Crystal	Symmetry	Theory	Energy of formation [eV per atom]
trigonal LiLuSeTe	P3m1	r2SCAN	-1.67
tetragonal Ca2CdSe2F2	P-4m2	LDA	-2.64
monoclinic Ag3InGa2O6	C2/m	r2SCAN	-1.38
tetragonal RhZn2Ga	P4/mmm	PBEsol	-0.32